First-principles data

molybdenum in Im-3m, under uniaxial tension along [210], all other stress components relaxed / DFT (r2SCAN) / transverse strain ε⊥ orthogonal to [001] and the load under an applied tensile strain of 13.4% -4.9 % / transverse strain ε⊥ orthogonal to [001] and the load under an applied tensile strain of 15% -5.5 % / transverse strain ε⊥ orthogonal to [001] and the load under an applied tensile strain of 17.5% -6.9 %
AlN in P63mc, wurtzite structure, in compression along [0001], other stresses relaxed / DFT (r2SCAN) / lateral strain ε_lat parallel to [2-1-10] at 9% axial shortening 2.5 % / lateral strain ε_lat parallel to [2-1-10] at 9.5% axial shortening 2.7 % / lateral strain ε_lat parallel to [2-1-10] at 10% axial shortening 2.9 %
Si in Fd-3m, ordered alloy with As on 1 of 32 Si sites, neutral Si31As cell of symmetry I-43m, in tension along [111], other stresses relaxed / DFT (r2SCAN) (remark: run without spin, though a magnetic state lies lower at the highest stress) / transverse strain ε⊥ orthogonal to [1-10] and the load under an applied tensile strain of 15% -1.7 % / transverse strain ε⊥ orthogonal to [1-10] and the load under an applied tensile strain of 17.5% -1.8 % / transverse strain ε⊥ orthogonal to [1-10] and the load under an applied tensile strain of 18.2% -1.8 % / transverse strain ε⊥ orthogonal to [1-10] and the load under an applied tensile strain of 18.8% -1.8 % / transverse strain ε⊥ orthogonal to [1-10] and the load under an applied tensile strain of 19.4% -1.8 % / transverse strain ε⊥ orthogonal to [1-10] and the load under an applied tensile strain of 20% -1.8 %
GaAs in F-43m, ordered alloy with Y on 1 of 8 Ga sites, neutral Ga7YAs8 cell of symmetry F-43m, in tension along [111], other stresses relaxed / DFT (r2SCAN) / transverse strain ε⊥ orthogonal to [1-10] and the load under an applied tensile strain of 13.8% -2.6 % / transverse strain ε⊥ orthogonal to [1-10] and the load under an applied tensile strain of 15% -2.7 %
gallium mononitride in P63mc, wurtzite, [2-1-10] tension at a fixed hydrostatic pressure of 8 GPa, other stress components relaxed, stress and strain relative to the hydrostatic state / DFT (r2SCAN) / transverse strain ε_[0001] under an applied tensile strain of 15% -3.1 % / transverse strain ε_[0001] under an applied tensile strain of 17.5% -3.8 % / transverse strain ε_[0001] under an applied tensile strain of 20% -4.5 % / transverse strain ε_[0001] under an applied tensile strain of 22.5% -5.2 % / transverse strain ε_[0001] under an applied tensile strain of 23.8% -5.6 %
titanium(III) nitride in Fm-3m, stretched along [111] with all other stress components relaxed to a constant 2 GPa hydrostatic tension, stress and strain in excess of their hydrostatic values / DFT (r2SCAN) / transverse strain ε_[1-10] under an applied tensile strain of 1% -0.2 % / transverse strain ε_[1-10] under an applied tensile strain of 2.5% -0.6 % / transverse strain ε_[1-10] under an applied tensile strain of 5% -1.1 % / transverse strain ε_[1-10] under an applied tensile strain of 7.5% -1.5 % / transverse strain ε_[1-10] under an applied tensile strain of 10% -1.9 % / transverse strain ε_[1-10] under an applied tensile strain of 12.5% -2.3 %
carbon in Fd-3m, under [100] uniaxial compressive stress / DFT (r2SCAN) / lateral strain ε_lat parallel to [010] at 0.8% axial shortening 0.1 % / lateral strain ε_lat parallel to [010] at 2% axial shortening 0.2 % / lateral strain ε_lat parallel to [010] at 4% axial shortening 0.5 % / lateral strain ε_lat parallel to [010] at 6% axial shortening 0.8 % / lateral strain ε_lat parallel to [010] at 8% axial shortening 1.2 % / lateral strain ε_lat parallel to [010] at 10% axial shortening 1.6 %